Simulation summary

1. Ti₂Ni₂Ga (No. 127), (100) slab, 10.0 Å film: DFT-PBEsol surface energy γ 2.44 J/m2
2. BaInGe (No. 156): DFT-PBEsol D(E) averaged from about 0.2 eV below to about 0.2 eV above EF 0.471 states/eV per atom, ⟨vF⟩ 5.449 10⁵ m/s
3. Rb₂LaNb₂O₇Cl (No. 123), N_O (6-fold site), 14.3% N: DFT-PBEsol (remark: doubtful: the cell's symmetry or starting geometry may have kept it from a lower structure) calculated E_gap (HOMO-LUMO) 0.000 eV
4. HfTi₂Al₂ (No. 127), (100) slab, 3.7 Å film: mBEEF D(E) averaged from about 0.2 eV below to about 0.2 eV above EF 1.274 states/eV per atom